DFT results

Task: estimate the PBEsol result for Nb3VO10 (space group P1) (remark: doubtful).
Answer: CBM effective mass 2.38 m_e

Q: What does r2SCAN+D3(BJ)-ATM+SOC give for rhombohedral LaHCl₂ (space group R3m)?
A: The CBM effective mass is 3.57 m_e.

Task: estimate the HSEsol result for a sheet of BSe (space group P-3m1) (1 layer) (remark: doubtful).
Answer: CBM effective mass 0.28 m_e

Task: estimate the HLE16 result for monoclinic C₈N₄H₂₄BrCl (space group P2₁).
Answer: CBM effective mass 1.37 m_e

Task: estimate the LDA result for trigonal AlGeO₃ (space group P3̄1m).
Answer: CBM effective mass 0.42 m_e

Task: estimate the LDA result for CuC4NH3I (space group P-1).
Answer: CBM effective mass 3.04 m_e

Q: What does r2SCAN give for cubic Fr₂NiCl₆ (space group Fm3̄m)?
A: The CBM effective mass is 1.50 m_e.

Q: What does rev-vdW-DF2 give for a sheet of CaTlSCl (space group R3m) (2 layers)?
A: The CBM effective mass is 0.99 m_e.

Q: What does r2SCAN give for tetragonal Cs₂MgI₄ (space group I4/mmm)?
A: The CBM effective mass is 0.47 m_e.

Task: estimate the PBEsol result for monoclinic Cs₂Ga₂AsPO (space group Cm).
Answer: CBM effective mass 0.29 m_e

Task: estimate the PBEsol result for cubic CaTiIrGa (space group F4̄3m) (remark: doubtful).
Answer: CBM effective mass 0.95 m_e

Task: estimate the HISS result for rhombohedral PbSnPo₂ (space group R3̄m) (remark: doubtful: the gap is so narrow that the bands may be inverted).
Answer: CBM effective mass 0.08 m_e

Q: What does rev-vdW-DF2 give for rhombohedral Mg₂SeI₂ (space group R3̄m)?
A: The CBM effective mass is 0.42 m_e.

Q: What does N12 give for tetragonal Ba₄SbTe₂Cl (space group I4/mmm) (remark: doubtful)?
A: The CBM effective mass is 0.40 m_e.

Task: estimate the HISS+SOC result for monoclinic GaNbO₄ (space group P2/c).
Answer: CBM effective mass 0.96 m_e

Q: What does HSE06 give for Ga2Si2O7 (space group C2/m)?
A: The CBM effective mass is 0.39 m_e.

Q: What does BLYP+D3 give for a nanosheet of monoclinic AlPS₄ (space group C2/m) (3-layer)?
A: The CBM effective mass is 0.45 m_e.

Q: What does r2SCAN give for monoclinic CsRbLiSb (space group P2₁/m)?
A: The CBM effective mass is 0.21 m_e.

Task: estimate the AM05 result for BaCuPS4 (space group I-4).
Answer: CBM effective mass 1.47 m_e

Q: What does r2SCAN+D3(BJ) give for cubic SrSnF₆ (space group Fm3̄m)?
A: The CBM effective mass is 0.71 m_e.

Task: estimate the rev-vdW-DF2 result for monoclinic LiCdI₃ (space group C2/m).
Answer: CBM effective mass 0.33 m_e

Q: What does MS1 give for monoclinic CaPb₂Br₆ (space group C2/m)?
A: The CBM effective mass is 0.59 m_e.

Q: What does HSE06 give for monoclinic In₂GaP₂As (space group Cm)?
A: The CBM effective mass is 0.08 m_e.

Q: What does TPSS give for Ir4P3N5 (space group P1) (remark: doubtful)?
A: The CBM effective mass is 1.68 m_e.

Q: What does r2SCAN give for MgSiPAs (space group Cc)?
A: The CBM effective mass is 0.35 m_e.

Q: What does r2SCAN give for LiAl5S4Se4 (space group P-42m)?
A: The CBM effective mass is 0.47 m_e.

Task: estimate the r2SCAN+rVV10 result for NiO2 (space group P63mc).
Answer: CBM effective mass 0.82 m_e

Task: estimate the r2SCAN result for rhombohedral CsRb₂Ag₃Sb₂ (space group R3̄m).
Answer: CBM effective mass 0.33 m_e

Task: estimate the rev-vdW-DF2 result for triclinic Cd₅Hg₃O₈ (space group P1).
Answer: CBM effective mass 2.21 m_e

Task: estimate the LDA result for In2SnO5 (space group Cmcm).
Answer: CBM effective mass 0.20 m_e

Q: What does HSE06 give for monoclinic CuCd₂GaTe₃S (space group Cm)?
A: The CBM effective mass is 0.12 m_e.

Task: estimate the PBEsol result for tetragonal YLuCl₅F (space group I4mm).
Answer: CBM effective mass 0.65 m_e